nitrogen on the oxygen site near the Al2O3/Al0.25Ga0.75N(0001) interface, 4.5 Å deep in a-Al2O3 on N-face Al0.25Ga0.75N (000-1), interface 2, 3 Al neighbours by HSE06 (remark: one site in one model) -> net spin polarization N↑ − N↓ in charge state +1 2 μ_B, shortest bond distance from the N atom, to a neighbouring Al, charge state +1 1.936 Å, IAO charge of the N atom, charge state +1 -0.31 e, maximum Hirshfeld spin moment on a single atom (N), charge state +1 1.60 μ_B
Aurivillius-phase SrBi2Ta2O9 (Cmc2_1, #36), Gd substitutional on Sr by HSE06 + a hydrogenic model with r2SCAN's band mass (remark: the host's gap is unsure; this method missed its lab check; 4f levels left out) -> (+/0) CTL above the VBM 3.76 eV, (+/0) CTL below the CBM 0.00 eV
NiSi (Pnma, #62), Pt-O pair (Pt on Ni's site and O off-centre on a vacant Ni site), MnP-type, 96-site supercell, pair separation 3.63 Å, lattice-site separation 2.69 Å, no common host neighbors, O coordinated by 3 Si by PBEsol on rescaled r2SCAN geometries (remark: not checked against measurements; may include binding to the vacancy beside O; the interaction reaches far, so further shells and periodic images may matter) -> E_bind (> 0 attractive, < 0 repulsive) 0.078 eV
rock salt MgO, Os substitutional on Mg, charge +2, spin 1, about D4h symmetry, nucleus: O with 6 Mg at 2.09 to 2.13 Å, 3.62 Å from the atom with the most spin, mean of 8 alike by HSE06 -> isotropic part of the ¹⁷O hyperfine tensor -0.16 MHz, anisotropic part b of the ¹⁷O hyperfine interaction (A∥ = a_iso + 2b) -0.18 MHz, ¹⁷O quadrupole coupling constant 0.08 MHz, spin-up minus spin-down electron count in the atom's Voronoi cell 0.001 electrons, spin-up minus spin-down p occupation in the atom's PAW sphere 0.001 electrons
GeSe glass, reaction Ge-Ge + H2 → Ge-H + H-Ge of one molecule with one Ge-Ge bond, one typical site, d(Ge–Ge) = 2.55 Å, attacked Ge bound to 2 Se + 2 Ge, leaving Ge to 3 Se + 1 Ge, ∠(attacked–leaving–neighbor) = 105°, 115°, 132° by r2SCAN on r2SCAN+rVV10 geometries (remark: not checked against measurements; a learned potential made the glass; includes a lasting rearrangement of the glass) -> initial-state energy (molecule next to the bond) referenced to the free gas and the bare glass 0.57 eV
α-Al2O3, Ir substitutional on Al, charge -1, spin 1/2, about C1 symmetry, nucleus: O with 3 Al at 1.78 to 1.93 Å and 1 Ir at 2.27 Å, 2.27 Å from the atom with the most spin by r2SCAN on HSE06 geometries (remark: in a test radical the isotropic part was over 25% off the all-electron value) -> isotropic part of the ¹⁷O hyperfine tensor -119 MHz, anisotropic part b of the ¹⁷O hyperfine interaction (A∥ = a_iso + 2b) -20.6 MHz
amorphous In-Zn-O with In:Zn = 2:1, In atom (bonded to 6 O; 3.29 Å from the defect) at interstitial H (charge -1; as H on metal; nearest metals Zn at 1.7 Å, In at 2.0 Å, Zn at 2.5 Å, In at 3.1 Å and In at 3.3 Å) by LAK on r2SCAN geometries (remark: such values missed their lab check, which had only other elements; a learned potential made the glass; usually not the lowest form at this charge; includes a lasting rearrangement of the glass) -> C_Q(¹¹⁵In) -329 MHz
gas-phase reaction Ni(acac)2 + SiCl4 → Ni(acac)Cl + SiCl3OC(CH3)(CHC(CH3)(O)), acac: acetylacetonate by ωB97X-D3(BJ) (remark: a ground state's spin is unsure) -> S(TS) − S(reactants) at 298 K and 1 bar, triplet path, step 1 of 2, reactants at infinite separation -188.8 J/(mol K), ΔZPE‡ of step 1 of 2, triplet, vs. separated reactants 3.9 kJ mol⁻¹
amorphous oxide with a metal composition of In:Ga:Zn = 2:1:2, Ga atom (bonded to 5 O; 3.19 Å from the defect) at an O vacancy holding one H (charge +1; as H on metal; the missing O was bonded to 2 In and 1 Zn; nearest metals In at 2.1 Å, Zn at 2.5 Å, Zn at 2.6 Å, In at 2.7 Å and Zn at 3.2 Å) by r2SCAN (remark: not checked against measurements; a learned potential made the glass; without the cell's charged background, about 0.2 eV higher per unit of positive charge; with the core hole its sign may differ) -> Ga 1s binding energy shift without final-state effects, relative to the Ga average in the defect-free film 0.21 eV, Ga 1s binding energy shift in the initial-state approximation, relative to the same atom without the defect 0.07 eV
monoclinic Ga2O3, Al–Al defect pair (Al(Ga)–Al(Ga)), charge 0, on the Ga site with 6 O at 1.94 to 2.08 Å, atom: Al with 6 O at 1.88 to 2.01 Å, part of the defect by r2SCAN -> ground-state partial charge on aluminum from Bader analysis 2.53 e
amorphous In-Ga-O with In:Ga = 1:2, Ga atom (bonded to 4 O; 2.77 Å from the defect) at interstitial H (charge -1; as H on metal; nearest metals Ga at 1.5 Å, Ga at 2.8 Å, Ga at 3.0 Å, Ga at 3.3 Å and In at 3.4 Å) by r2SCAN (remark: not checked against measurements; a learned potential made the glass; usually not the lowest form at this charge; without the cell's charged background, about 0.2 eV higher per unit of positive charge; with the core hole its sign may differ) -> Ga 1s binding energy shift without final-state effects, relative to the Ga average in the defect-free film -0.06 eV, Ga 1s binding energy shift in the initial-state approximation, relative to the same atom without the defect 0.14 eV
sodium interstitial close to the amorphous Al2O3/amorphous InGa3Zn2O8 interface, 1.5 Å into the amorphous InGa3Zn2O8 from interface 2, bonded to 5 O + 1 Zn at charge +1 by HSE06 (remark: one site in one model; the defect moves or rebonds away from this site) -> net spin polarization N↑ − N↓ in charge state +1 0.00 μ_B, shortest bond distance from the Na atom, to a neighbouring O, charge state +1 2.247 Å, IAO charge of the Na atom, charge state +1 0.82 e
Pd2Si (P-62m), Fe2P-type structure, in tension along [2-1-10], other stresses relaxed by RPBE -> true axial stress σ_t under 1% tensile strain 0.84 GPa, true axial stress σ_t under 2.5% tensile strain 1.87 GPa, true axial stress σ_t under 5% tensile strain 3.19 GPa, true axial stress σ_t under 7.5% tensile strain 4.19 GPa, true axial stress σ_t under 10% tensile strain 5.01 GPa, true axial stress σ_t under 12.5% tensile strain 5.79 GPa
In2O3 glass, reaction In-O + HBr → In-Br + H-O of one molecule with one In-O bond, d(In–O) = 2.23 Å, chosen as typical, attacked InO_6 site, leaving O coordinated by 4 In (101°, 103°, 114° to the bond), clean host, no molecule yet by r2SCAN+rVV10 (remark: a learned potential made the glass) -> q_Bader(attacked In) 1.95 e, AIM charge on the departing oxygen atom -1.26 e
NO adsorbed on a free monolayer of WSe2, coverage 0.66 per nm², intact by r2SCAN+rVV10 -> sum of the net atomic Bader charges over the adsorbate -0.03 e, change in vacuum level on adsorption 0.00 eV, size of the Hirshfeld-partitioned spin moment on the adsorbed species 0.98 μ_B
gaseous TaCl2(OMe), name: dichloro(methoxo)tantalum by G0W0@ωB97X-D3(BJ)//ωB97X-D3(BJ) (remark: not checked against measurements; spin-contaminated) -> binding energy of occupied level 1 counted down from the HOMO, degenerate levels counted once 6.8 eV, binding energy of occupied level 2 counted down from the HOMO, degenerate levels counted once 11.9 eV, binding energy of occupied level 3 counted down from the HOMO, degenerate levels counted once 12.1 eV, binding energy of occupied level 4 counted down from the HOMO, degenerate levels counted once 12.3 eV, binding energy of occupied level 5 counted down from the HOMO, degenerate levels counted once 12.4 eV, binding energy of occupied level 6 counted down from the HOMO, degenerate levels counted once 12.5 eV
the reaction Si3H8* → SiH3SiH2SiH2* + H* on Si-terminated Mo3Si(110) precovered with 3.7 N(CH3)2 per nm², 1.35 nm² cell by harmonic transition-state theory on r2SCAN+rVV10//rev-vdW-DF2 (remark: the same calculation in rev-vdW-DF2 missed its lab check on clean surfaces' barriers; the layer rearranges into a higher form than its reference, and a lower one may exist; an adsorbate has partly split; the search may have missed a lower arrangement of the layer) -> base-10 logarithm of the forward reaction rate constant in s⁻¹ at 200 °C 10.4, base-10 logarithm of the forward reaction rate constant in s⁻¹ at 300 °C 10.8, base-10 logarithm of the forward reaction rate constant in s⁻¹ at 400 °C 11.1
gas-phase ion-pair formation e⁻ + Y(NH2)(OEt)2 → Y(OEt)2⁺ + NH2⁻ + e⁻ by PBE0-D3(BJ)//ωB97X-D3(BJ) (remark: not checked against measurements) -> 0 K thermochemical limit for the reaction 8.71 eV
gas-phase dissociation NiCl2(SMe2) → NiCl2 + Me2S by CCSD(T)//ωB97X-D3(BJ) (remark: not checked against measurements) -> dissociation energy at 0 K 1.12 eV
extra hydrogen atom in an interstitial position near the boundary between HfO2 (amorphous) and WSe2 (monolayer), at a depth of 0.4 Å inside the single-layer WSe2 measured from interface 2, with 1 O bond(s) in the +1 charge state and 1 Hf bond(s) in the -1 charge state by r2SCAN+rVV10 (remark: one site in one model; shallow levels aren't counted; its depth differs with its charge) -> charge state stable throughout the bandgap of single-layer WSe2 1 e
pristine palladium (111) substrate, Si atom (bonded to 2 N and 2 C) of intact adsorbed SiMe2(NMe2)2, adsorption density 0.95 nm⁻² by RPBE ΔSCF on r2SCAN+rVV10 geometries (remark: its lab check passed, but had no case like this) -> E_B(Si 2p3/2) (E_F = 0, calibrated to one experimental line) 101.44 eV
bare Ni(111), ordered monolayer of the phosphonic acid C10H6F17O3P (R-PO(OH)2 → RPO3H* + ½ H2, R = 1H,1H,2H,2H-perfluorodecyl), 2.75 molecules per nm², 1 per cell by optB88-vdW on rev-vdW-DF2 geometries (remark: not checked against measurements) -> ΔE_rxn per molecule (vs uncoated surface + gas, negative if favourable) -2.35 eV
pristine copper (100) substrate, surface Cu atom (bonded to 8 Cu, and to Si of the adsorbate; level with the adsorbate-free surface's top heavy atom) beside reacted trisilylamine (split into H8NSi3 (on Cu) and H (on Cu)), adsorption density 0.99 nm⁻² by r2SCAN+rVV10 (remark: other products may be lower) -> smallest bonded Cu–Cu distance 2.46 Å, largest bond length d(Cu–Cu) 2.54 Å, Cu(surface)-Si(adsorbate) bond distance 2.55 Å
amorphous InGaZnO4 surface with 6.9 OH groups per nm², band of the Ga-O stretch of O bonded to two Ga and In (one mode per cell) at the reacting site before the step O-GaMe2* + H2O → O-GaMe(OH)* + CH4 (earlier: GaMe3 binds at O-H and loses Me as CH4), 1.2 nm² surface cell by r2SCAN+rVV10 (remark: one small patch, and a learned potential made the glass) -> average length of the bonds undergoing the stretching vibration 1.885 Å, Cartesian interatomic force constant along the bond 10.9 eV/Å², participation of the named motion in the band 58 %
Si2Cl6* → SiCl2SiCl3* + Cl* on NbSi2(10-12), Si-terminated, 3.3 N(CH3)2 nm⁻² precoverage, supercell area of 1.53 nm² by rev-vdW-DF2 (remark: this method missed its lab check on clean surfaces' barriers; the layer rearranges into a higher form than its reference, and a lower one may exist; the search may have missed a lower arrangement of the layer; getting through the layer probably has a higher barrier) -> transition-state energy relative to the gas-phase reactant -0.54 eV
H3O⁺-mediated acidic hydrolysis of the Si-H bond of Si(SiH3)F2-H in water (model of silicon), 3 additional explicit H₂O, etchant at 1 mol L⁻¹, associative reaction path by PBE0-D3(BJ)/SMD//B3LYP-D4 (remark: this method missed its lab check; in ωB97M-V/SMD it lies below a neighboring minimum, so is no barrier from that side; probably too high, as the hydronium must stay beside the bond) -> Gibbs free energy of the second transition state (H transfer) relative to the separated reactants at 25 °C 62.5 kJ mol⁻¹
α-cristobalite SiO2(101) with 2.4 OSiMe3 and 2.4 OH per nm², O atom (in a molecule with no bond to the surface; bonded to 2 H; accepting an H bond from O, donating 2 H bonds to O) of intact adsorbed H2O, coverage 0.61 per nm² by r2SCAN on r2SCAN+rVV10 geometries (remark: one of several forms of this termination) -> Bader effective charge of oxygen in the ground state -1.42 e, final-state Bader charge of O, including the core-hole charge -0.94 e, screening electrons gained by the adsorbate with the core hole (Bader count, which overstates charge transfer) 0.16
regular Sn-O bond near the interface of amorphous SiO2 on rutile SnO2(101), 0.8 Å into the rutile SnO2 from interface 1, total charge 0, reaction: Sn-O + H2 → Sn-H + H-O by RPBE (remark: one path at one site in one model; the bonds that change differ from those named; not checked against measurements) -> forward barrier height 0.51 eV, reverse energy barrier 1.57 eV, energy change of the reaction (products minus reactants) -1.06 eV
second transition state for V–O bond breaking in V2O5 wet etching by aqueous F⁻ (cluster model VO(OH)2-OVO(OH)2), 3 further explicit waters, etchant at 1 mol/L, a path on which the metal first binds the new group; at this point: V-O breaks by ωB97M-V/SMD//B3LYP-D4 (remark: the vibrations don't confirm a saddle) -> intrinsic atomic orbital (IAO) charge on the V center 1.44 e, q_IAO(leaving O) -0.70 e
β-phase Si3N4(0001) with F at 6.0 per nm² and NH at 6.0 per nm², one impact of a neutral 25 eV Ar atom, incidence ⊥ surface, H 0.15 Å off the incident axis at height 0.7 Å, N 0.52 Å off it at depth 0.2 Å, slab T = 0 K, depth from the top host atom (+ below, − above) by r2SCAN molecular dynamics (remark: one trajectory, not a mean) -> ΔE_pot(t = 40.6 fs) 15.01 eV, ΔE_pot(t = 74 fs) 17.27 eV, ΔE_pot(t = 102.5 fs) 14.88 eV, ΔE_pot(t = 123.4 fs) 12.17 eV, ΔE_pot(t = 161 fs) 9.61 eV, ΔE_pot(t = 178.7 fs) 8.97 eV
unsupported (100) nanosheet comprising 6 cationic layers of orthorhombic Pca21-HfO2, Ca-doped in the outermost cation plane, 1 Hf replaced and 1 O removed per 1×2 cell of 51 Å², no adsorbates, polar axis c by one-shot HSE06 on r2SCAN+rVV10 orbitals and geometries (remark: not checked against measurements; the doped film is only metastable) -> solution energy per Ca, taking up rock-salt CaO and giving off monoclinic HfO2 -0.170 eV per Ca
gaseous Co(EtCp)F⁻, triplet, anion of: (ethylcyclopentadienyl)fluorocobalt by ωB97X-D3(BJ) -> ZPE 3.821 eV